First-principles data

Formula  Symmetry  System  Functional  Remark  Specific surface energy [J m⁻²]
Fe4Ni5  I4/mmm  (110) surface  r²SCAN  -  2.56
Zr₄CuP(332)  P4/mcc, No. 124  -  r²SCAN  -  1.83
FeCo₄Ga(0001)  P3m1, No. 156  -  r²SCAN  -  2.13
AsTeS2  P1  (010) surface  r2SCAN+D4  -  0.12
SrBi4S7  Cm  (010) surface  r2SCAN+rVV10  -  0.65
Sc₃Zr₂N₄(0001)  R3̄m, No. 166  -  r²SCAN  -  1.51
Ag2SbSe3  Pnma  (102) surface  r2SCAN+rVV10  -  0.51
Cu2MgSnTe4  I-42m  (110) surface  r²SCAN  may be polar  0.41
CaRu₂Ge₂(001)  I4/mmm, No. 139  -  r²SCAN  -  1.10
La₆FeTl₂(001)  C2/m, No. 12  no spin  r2SCAN+rVV10  -  0.75
La4Cu2O  C2/m  (20-1) surface  r2SCAN+rVV10  -  0.86
spinel ZnFe₂O₄(310)  Fd3̄m, No. 227  -  r²SCAN  -  1.28
Ni₇PdSi₈(110)  P1̄, No. 2  no spin  r²SCAN  -  1.85
BeSnAsP(221)  Cc, No. 9  -  r2SCAN+rVV10  -  1.08
Bi₅Se₅S₂(201)  C2/m, No. 12  -  r2SCAN+rVV10  -  0.37
Hf₃AlC(010)  Cmcm, No. 63  -  r²SCAN  -  2.09
La₂SeS₂(011̄2)  P3̄m1, No. 164  -  r²SCAN  -  0.56
Sr2SnBi2  Cmc21  (001) surface  r2SCAN+rVV10  -  0.50
HgIn₄Te₃(001)  C2/m, No. 12  -  r2SCAN+rVV10  perhaps lowered by a distortion  0.29
LiSrCd4  P6/mmm  (10-12) surface  r²SCAN  -  0.62
TiVB4  P6/mmm  (10-13) surface  r²SCAN  -  3.12
Y₆FeSb₂(101̄0)  P6̄2m, No. 189  -  r2SCAN+rVV10  -  1.05
Rb₂Sn₃O₇(100)  Pnma, No. 62  -  r²SCAN  -  0.75
NbNi₂Al₅(114)  I4/mmm, No. 139  no spin  r2SCAN+rVV10  -  1.78
GeSe(010)  Cmcm, No. 63  -  r2SCAN+rVV10  -  0.15
TiW₇(001)  P4/mmm, No. 123  -  r²SCAN  -  4.02
YMgCo₂Ni₂(211)  Imm2, No. 44  -  r²SCAN  -  1.73
In4Sb3Se  I-42m  (100) surface  r2SCAN+rVV10  -  0.40
ZrCu₄Ag(111)  F4̄3m, No. 216  -  GGA-PBEsol  -  1.84
MoAl₅(101̄4)  R3̄c, No. 167  -  r²SCAN  -  1.47
Ag₂CdGeTe₂Se₂(110)  C2, No. 5  -  r²SCAN  -  0.27
Sr₅Ti₂N₆(111)  C2/c, No. 15  -  r2SCAN+rVV10  -  1.14